compound & space group & case & functional & calculated VBM–CBM gap [eV] \\
\hline
monoclinic auric chloride & P2$_{1}$/c & - & mBJ & 1.86 \\
Ba4O3 & R-3m & at 2 GPa & optB88-vdW & 0.00 \\
FeCo3Pt2Ni2 & P-4m2 & at 4 GPa & r2SCAN & 0.00 \\
TiHfN2 & R-3m & - & HSE06 & 0.00 \\
monoclinic Ge$_{2}$H$_{4}$O$_{2}$SSe & Pc & at 3 gigapascals & r2SCAN+D3(BJ)-ATM & 2.59 \\
Na3Ag3Sb2 & R-3m & - & r2SCAN & 0.57 \\
hexagonal RbLa$_{2}$TlSe$_{4}$ & P$\bar{6}$m2 & - & HSE06 & 2.70 \\
monoclinic Ga$_{4}$NP$_{2}$As & Cm & +3% [001] uniaxial strain & HSE06 & 0.23 \\
Zr2IrSi2 & Immm & - & MS1 & 0.00 \\
orthorhombic BaGa$_{4}$O$_{7}$ & Pmn2$_{1}$ & +1% equibiaxial strain in (001) & DD-r2SCANH & 6.12 \\
cubic AlFe$_{2}$Si & Fm$\bar{3}$m & - & PBEsol+DMFT & 0.00 \\
orthorhombic Hf$_{3}$PN & Cmcm & - & r2SCAN & 0.00 \\
monoclinic lead(II) titanate & P2$_{1}$/m & - & HSE06 & 4.08 \\
tetragonal Ta$_{5}$VPd$_{2}$ & P$\bar{4}$m2 & - & r2SCAN & 0.00 \\
tetragonal TiAu$_{2}$Al & P4/mmm & - & r2SCAN & 0.00 \\
monoclinic BaLaNiSbO$_{6}$ & Cm & at 4 gigapascals & PBE0-1/3 & 5.94 \\